Simulation summary

Crystal, Space group, System, Method, Remark, Result
orthorhombic CsBiCdTe3, "Cmcm, orthorhombic", -, r2SCAN+rVV10 shifted to the HSE06 gap, -, α_dir(589 nm) 26 per μm
triclinic Sb3SeS3, "P-1, triclinic", p-type transport, r2SCAN + SOC, "The undoped crystal's own electrons and holes change the coefficient by 10 μV/K or more up to 10²¹ per cm³ at 300 K, up to 10²¹ at 600 K and up to 10²¹ at 900 K, and the second set's often at heavier doping and lower temperature too. Those values, of which some even have their sign reversed, hang on the overlap, and on giving electrons and holes the same relaxation time. r2SCAN can close a real gap. HSE06 gives these bands no gap", Seebeck coefficient S at T = 600 K and doping concentration 1e+21 cm⁻³ -9 μV K⁻¹
monoclinic La3PO3, "C2/m, monoclinic", -, r2SCAN shifted to the HSE06 gap, -, α_dir(589 nm) 3.9 per μm
tetragonal Pd2PtGe, "P4/mmm, tetragonal", -, r2SCAN, -, electric field gradient Vzz at Pt -22.7 ×10²¹ V/m²; EFG asymmetry parameter η at the Pt site 0.00